{"compound": "Sc6RhZn5", "space_group": "Cmmm", "method": "r²SCAN", "K0 [GPa]": 90}
{"compound": "Mn2FeAlC", "space_group": "P4/mmm", "method": "r²SCAN", "K0 [GPa]": 137}